Task: estimate the SCAN result for celestine (strontium sulphate) (Pnma).
Answer: polycrystalline shear modulus G 29.0 GPa, polycrystalline Young's modulus E 77.0 GPa, isotropic Poisson ratio ν 0.328, elastic stiffness c11 130 GPa, elastic stiffness c12 53.1 GPa and elastic stiffness c13 56.0 GPa
When it is measured, the shear modulus is 21.4 GPa (celestite) and the Poisson's ratio is 0.38 (celestite).